Computed values

| formula | space group | method | remark | top zone-centre optical mode [1/cm] |
|---|---|---|---|---|
| Zn3Ir6Mo2Cr | Cmmm, No. 65 | DFT (r2SCAN) | without LO-TO splitting | 262 |